First-principles data

crystal, system, functional, remark, Hf 4f7/2 relative binding energy (substrate line set to zero) [eV], initial-state part of BE(Hf 4f7/2) − BE(substrate Hf 4f7/2) [eV], final-state term of ΔEB(Hf 4f7/2) relative to the substrate peak [eV]
"HfO₂(1̄11) (monoclinic, hydroxylated, 2.3 terminal OH nm⁻² + 2.3 bridging OH nm⁻²)", "Hf atom (bonded to O and 11 C, and to O of the surface) of intact adsorbed Hf(MeCp)2Me(OMe), adsorbate coverage of 0.76 per nm²", r²SCAN ΔSCF on r²SCAN+rVV10 geometries, "its lab check passed, but had no case like this; less sure for a transition metal in a compound", -0.26, 0.00, -0.26